Computed values

Formula; Symmetry; Functional; Volume per atom [Å³ per atom]
hexagonal Co12CuPd3; #187; PBEsol; 11.3
tetragonal BaZn2AlSn; #107; r2SCAN+D3(BJ)+SOC; 23.6